[r²SCAN+rVV10] a free-standing (-111) film of 5 cation layers cut from monoclinic (P21/c) Hf0.5Zr0.5O2, Hf and Zr in alternate planes, with 1 H2O taken up on each face per 44 Å² cell (remark: not checked against measurements): energy relative to the bulk monoclinic (P21/c) phase and free H2O at 0 K = 226.8 meV per cation
[LDA on r²SCAN+rVV10 geometries] slab model of the tetragonal ZrO2 (112) surface (P42/nmc, free-standing, 8 cation layers), indexed with a = 3.6 Å, b = 3.6 Å, c = 5.2 Å, coverage of 1 H2O per 37 Å² on each surface (remark: not checked against measurements; it may have no barrier to the lower form; only metastable): energy relative to the bulk monoclinic (P21/c) phase and free H2O at 0 K = 276.2 meV per cation